DFT results

[HSE06] cubic diindium trioxide, Al_In center, global-minimum configuration found for each charge state (remark: not checked against measurements): relaxation volume for q = +1, E_F at the VBM = -10.0 Å³, relaxation volume for q = +1, E_F at the CBM = -4.1 Å³